DFT results

SrO3 (Aea2, orthorhombic), (100) slab, 11.7 Å thin film by EV93 => calculated band gap 2.16 eV
Ba2CaTeO6, thin film exposing the (110) face, approximately 12 Å thick by HISS+SOC => calculated band gap 4.60 eV
V4AgGaC2 (P-6m2, hexagonal), (11-20) slab, 7.2 Å thin film by HSE12 => calculated band gap 0.00 eV
Sr2SiO4 (strontium orthosilicate) (Fddd, orthorhombic) by HISS => calculated band gap 6.55 eV
PbSO3 (lead sulfite) (P21/m, monoclinic), (010) slab, 8.0 Å thin film by HSE06@PBE => calculated band gap 3.63 eV
ScHf2Zn9, thin film exposing the (100) face, slab thickness of about 8 Å, indexed in the ordered cell, Zn atoms nearest the surface replaced with Ga by DFT-HSE06 => calculated band gap 0.00 eV
BiSb3SeTe5 (Pm) by B3LYP => calculated band gap 0.79 eV
CaBi2O4 (Fdd2, orthorhombic), (010) slab, 6.0 Å thin film by DFT-HSE06 => calculated band gap 3.54 eV
IrIn2 (Fm-3m, cubic), (110) slab, 4.5 Å thin film by DFT-HSE06 => calculated band gap 0.00 eV
CsAcS2 (R3m, rhombohedral) by DFT-HSE06 => calculated band gap 3.78 eV
YHfP2 (R-3m, rhombohedral), (11-20) slab, 7.6 Å thin film by DFT (LDA) => calculated band gap 0.00 eV
TaNbO5 (Pmc21, orthorhombic) by DFT-HSE06 => calculated band gap 4.13 eV
Pb4CdS2Te3 (Cm) by DFT-HSE06 => calculated band gap 0.90 eV
TaS2H (R3m, rhombohedral), ultrathin sheet, 2-layer slab by rev-vdW-DF2 => calculated band gap 2.11 eV
Co2ZnSi, thin film exposing the (110) face, slab thickness of about 11 Å, surface indexed in the ordered cell by DFT-HSE06 => calculated band gap 0.00 eV
V3Cr6Mo3Ge4 (P1) by DFT-r2SCAN => calculated band gap 0.00 eV
PdNi4Cu4 (I4/mmm), (001) surface, 7.1 Å film by PBEsol+DMFT => calculated band gap 0.00 eV
ZrSHBr (R3m, rhombohedral) by HSEsol => calculated band gap 2.75 eV
Ba4Rh2AuZn (P-6m2, hexagonal) by HISS => calculated band gap 0.00 eV
RbSbTe2 (R3m), (11-20) surface, 4.4 Å film by DFT-PBEsol => calculated band gap 1.62 eV
CoAgAl2 (Fm-3m, cubic), (110) slab, 6.4 Å thin film by TASK => calculated band gap 0.00 eV
Nb6Mo5Co (Immm, orthorhombic), (001) slab, 13.5 Å thin film by DFT-HSE06 => calculated band gap 0.00 eV
V2Co (I4/mcm, tetragonal) by DFT-HSE06 => calculated band gap 0.00 eV
eta-Ta2N3 (Pnma, orthorhombic) by HISS => calculated band gap 0.00 eV
ScNi5Al4 (P4/mmm, tetragonal) by LDA (VWN) => calculated band gap 0.00 eV
ordered MgS0.2Te0.8 (I-4m2, tetragonal), (100) slab, 6.7 Å thin film by HSEsol (remark: doubtful: the cells may differ in a second way, such as a distortion that only some of them made, so their differences needn't come from the stated change) => calculated band gap 2.89 eV
LaSmN2 (P4/mmm) by DFT (LDA) => calculated band gap 0.00 eV
Cu3AuLi16 (I4/m, tetragonal) by HSEsol+SOC => calculated band gap 0.00 eV
ordered In0.8Al0.2As0.2Sb0.8 (Imm2, orthorhombic), (100) slab, 9.0 Å thin film by DFT-HSE06 => calculated band gap 1.23 eV
CaCo2Si2 (I4/mmm, tetragonal), (100) slab, 11.5 Å thin film by PBEsol+DMFT => calculated band gap 0.00 eV
Pb2SnS3 (Immm, orthorhombic), (001) slab, 6.2 Å thin film by DFT-HSE06 => calculated band gap 0.00 eV
Hf6Sb2As, (10-10) film, about 13 Å thick (on the ordered crystal's own axes), with Zr for the outermost Hf by DFT-HSE06 => calculated band gap 0.00 eV